First-principles data

MS2 run on SiSn (P6₃mc, No. 186), (112̄0) face, 6.3 Å film, hydrogen-capped (remark: doubtful: it includes the strain energy of another functional's geometry) finished: surface energy relative to the bulk and H2 molecules = 0.205 J/m²
rev-vdW-DF2 run on Ge₂Si (Pmn2₁, No. 31), (100) face, 5.9 Å film, hydrogen-capped (remark: doubtful: it includes the strain energy of another functional's geometry) finished: surface energy relative to the bulk and H2 molecules = 0.389 J/m²
PBE run on 2H-SiGe, (112̄0) face, 5.9 Å film, hydrogen-capped finished: surface energy relative to the bulk and H2 molecules = 0.220 J/m²
RPBE run on diamond (C), (110) face, 6.3 Å film, hydrogen-capped finished: surface energy relative to the bulk and H2 molecules = -0.730 J/m²
PBE run on SnGe (R-3m), (0001) surface, 7.2 Å film, hydrogen-capped finished: surface energy relative to the bulk and H2 molecules = 0.402 J/m²
PBEsol run on SnGeSi₄ (Imm2, No. 44), (010) face, 4.0 Å film, hydrogen-capped finished: surface energy relative to the bulk and H2 molecules = 0.216 J/m²
WC run on zinc-blende SnC, (110) face, 9.0 Å film, hydrogen-capped (remark: doubtful: it includes the strain energy of another functional's geometry) finished: surface energy relative to the bulk and H2 molecules = -0.282 J/m²
PBEsol run on 4H-Ge (P6₃/mmc, No. 194), (0001) face, 20.0 Å film, hydrogen-capped finished: surface energy relative to the bulk and H2 molecules = 0.295 J/m²